Calculated properties

## a-SiO2 with an OH site density of 4.1 sites/nm², reaction triazole → C2H2N3* + H* (by N-H scission, opening one of the surface's Si-O bonds; triazole = 1,2,4-triazole), 1.45 nm² cell
r2SCAN+rVV10 results
remark: one patch of a glass that a learned potential made; the slab has a lower form
Bader charge of the reacting Si atom at the transition state: 3.31 e
Bader charge of the reacting O atom at the transition state: -1.50 e
Bader charge of the reacting H atom at the transition state: 0.65 e

## amorphous InGaZnO4 with a low mass density of 5.53 g cm⁻³, O atom (bonded to 1 Ga and 2 Zn; 2.27 Å from the defect) at an O vacancy holding one H (charge +1; as H on metal; the missing O was bonded to 3 Ga and 1 Zn; nearest metals Ga at 2.1 Å, Zn at 2.2 Å, Ga at 2.4 Å, Ga at 2.5 Å and Ga at 3.1 Å)
r2SCAN meta-GGA results
remark: not checked against measurements; a learned potential made the glass; the structure isn't a minimum in HSE06; without the cell's charged background, about 0.2 eV higher per unit of positive charge; with the core hole its sign may differ
initial-state O 1s binding-energy shift (relative to its element's mean in the defect-free film): -0.50 eV
initial-state O 1s binding-energy shift (relative to the same atom without the defect): -0.14 eV